Calculated properties

Crystal; Symmetry; Case; Theory; Remark; Result
hexagonal Re; P63/mmc, hexagonal; shear displacement of 1/3[-12-10] across the (10-10) slip plane; DFT (r2SCAN); not checked against measurements; "unstable stacking fault energy (relaxed only along the normal) 950 mJ/m²; fraction of the slip at the energy's maximum (relaxed only along the normal) 0.5; greatest restoring stress (relaxed only along the normal) 17.15 GPa"
cubic TaC; Fm-3m, cubic; shear displacement of 1/2[1-10] across the (110) slip plane, stretched by 3% perpendicular to the plane, with the work term for that constant stress included; LDA on r2SCAN geometries; not checked against measurements; unstable stacking fault energy (relaxed only along the normal) 1115 mJ/m²